According to HSE06, an Au dopant on a Si site in β-trisilicon tetranitride (charge 0, spin 1/2, about C1 symmetry, nucleus: N with 3 Si at 1.73 to 1.74 Å, 2.67 Å from the atom with the most spin) (remark: the ground state is unsure) has a ¹⁴N Fermi contact hyperfine constant of 3.70 MHz, an axial part b of the ¹⁴N hyperfine interaction (A∥ = a$_{iso}$ + 2b) of 1.73 MHz, a C$_Q$(¹⁴N) of -2.21 MHz, an EFG asymmetry parameter η of 0.21, a local spin population from Voronoi analysis of 0.029 electrons and a s-projected spin magnetization within the atom's PAW sphere of 0.002 electrons.